DFT results

At the r2SCAN level, molybdenum iron silicide (MoFeSi) in Pnma shows a lowest optical vibration at Γ of 122 cm⁻¹ and a highest vibration at Γ, without the longitudinal shift of 438 cm⁻¹.
According to r2SCAN+rVV10, Mg2(BO3)(OH) in P21 has a lowest optical vibration at Γ of 95 cm⁻¹ and a highest vibration at Γ, with the longitudinal shift of 3588 cm⁻¹.
According to r2SCAN, CoPd<sub>5</sub>Pb<sub>2</sub>Bi<sub>2</sub>Se<sub>4</sub> in C2 has a lowest optical vibration at Γ of 36 cm⁻¹ and a highest vibration at Γ, without the longitudinal shift of 296 cm⁻¹.
According to r2SCAN, vanadium manganese aluminum carbide (VMn<sub>3</sub>Al<sub>2</sub>C<sub>2</sub>) in P6<sub>3</sub>/mmc has a lowest optical vibration at Γ of 96 cm⁻¹ and a highest vibration at Γ, without the longitudinal shift of 746 cm⁻¹.